Simulation summary

formula; symmetry; theory; result
trigonal ZrPoS; No. 156; HSE; calculated band gap including spin-orbit coupling 0.00 eV
monoclinic Y2Os2Ge2B; No. 12; r²SCAN; "mean net atomic charge of Y from Bader analysis 1.76 e; mean net atomic charge of Os from Bader analysis -1.16 e; mean net atomic charge of Ge from Bader analysis -0.41 e; mean net atomic charge of B from Bader analysis -0.38 e"
rhombohedral ordered InBr0.8Cl0.2; No. 166; r2SCAN+rVV10; "Bader volume averaged over In sites 31.1 Å³; Bader volume averaged over Br sites 38.9 Å³; Bader volume averaged over Cl sites 32.2 Å³"
orthorhombic Eu2Si5N8; No. 31; r2SCAN shifted to the HSE06 gap; "n∞ 2.12; high-frequency dielectric constant 4.50; n(589 nm) 2.24; birefringence Δn at long wavelengths 0.082; refractive-index anisotropy at 589 nm 0.161; absorption threshold for vertical transitions at α = 1 μm⁻¹ 2.55 eV"
UMn4Al8; I4/mmm; r²SCAN; "(ρλ)_max (worst transport axis) 20.2 ×10⁻¹⁶ Ω m²; current spin polarization 34 %"
cubic SrSeF6; No. 225; r²SCAN; electron effective mass m* 2.10 mₑ
rhombohedral intermetallic Mg4Ag2In; No. 166; r²SCAN; "nearest-neighbour Mg–Ag distance 2.76 angstrom; nearest-neighbour Mg–In distance 3.00 angstrom"
monoclinic magnesium aluminum iodide MgAl2I8; No. 12; r2SCAN+rVV10; "Bader volume averaged over Mg sites 6.6 Å³; Bader volume averaged over Al sites 6.8 Å³; Bader volume averaged over I sites 51.3 Å³"